According to ωB97M-V//ωB97X-D3(BJ), gaseous Ni(NMe2) (name: (dimethylamido)nickel) (remark: a ground state's spin is unsure) has a Ni 4s character of the excess-electron orbital in the relaxed anion of 61 %, a N 2p character of the excess-electron orbital in the relaxed anion of 6 %, a N 2s character of the excess-electron orbital in the relaxed anion of 4 %, a proportion of the added electron's orbital lying outside the occupied shells of the free atoms at the optimized anion geometry of 24 % and an RMS radius of the excess-electron orbital in the relaxed anion of 2.2 Å.

According to ωB97M-V//ωB97X-D3(BJ), gaseous NiH (name: nickel monohydride) (remark: a ground state's spin is unsure) has a Ni 4s character of the excess-electron orbital in the relaxed anion of 39 %, a H 1s character of the excess-electron orbital in the relaxed anion of 24 %, a Ni 3d character of the excess-electron orbital in the relaxed anion of 4 %, a proportion of the added electron's orbital lying outside the occupied shells of the free atoms at the optimized anion geometry of 33 % and an RMS radius of the excess-electron orbital in the relaxed anion of 2.5 Å.